clean α-Al2O3(0001), N atom (bonded to N) of intact adsorbed N2O, areal coverage of 0.73 per square nanometer by r²SCAN+rVV10 → bond length N-N 1.11 Å, height above the adsorbate-free surface's top heavy atom 2.8 Å
monoclinic HfO2 [P21/c], interstitial N next to interstitial N, charge 0, C1 symmetry by r²SCAN → bond length N-N (at the defect) 1.127 Å, net spin moment 0 μB
InGaZnO4 [P2/m], N on O's site next to N on O's site, Ga and Zn ordered in rows, charge +2, C1 symmetry by r²SCAN (remark: the ground state's spin is unsure) → bond length N-N (at the defect) 1.294 Å, net spin moment 2 μB
β-Si3N4 (0001) surface without adsorbates, surface N atom (bonded to N and Si; 0.6 Å above the adsorbate-free surface's top heavy atom) beside reacted O3 (split into O (on Si) and O2 (on N and Si)), areal coverage of 0.67 per square nanometer by r²SCAN+rVV10 (remark: the surface is metastable, as it has a lower form; other products may be lower) → bond length N-N 1.27 Å, bond length N-Si 1.86 Å
Mo(110), with half a layer of O in threefold hollows (2×1), N atom (bonded to N and C, and to 2 Mo of the surface) of intact adsorbed benzotriazole, coverage 0.89 per nm² by r²SCAN+rVV10 → bond length N-N 1.36 Å, bond length N-C 1.39 Å, shortest bond length N-Mo (to the surface) 2.23 Å, longest bond length N-Mo (to the surface) 2.30 Å, height above the adsorbate-free surface's top heavy atom 0.7 Å
bare W(110) surface, N atom (bonded to N, and to 3 W of the surface; one of 2 alike) of intact adsorbed N2, areal coverage of 0.88 per square nanometer by r²SCAN+rVV10 → bond length N-N 1.33 Å, shortest bond length N-W (to the surface) 2.06 Å, longest bond length N-W (to the surface) 2.21 Å, height above the adsorbate-free surface's top heavy atom 1.3 Å
zincite (zinc(II) oxide), N_{O}-N_{O} complex, C1 geometry, q = +2 by PBEsol at r²SCAN's lattice (remark: the structure may be metastable in r2SCAN; the structure changed as it relaxed) → bond length N-N (at the defect) 1.126 Å
Si2N2O [Cmc21], N on O's site next to N on O's site, charge +2, C1 but nearly Cs symmetry by HSE06 at r²SCAN's lattice → bond length N-N (at the defect) 1.243 Å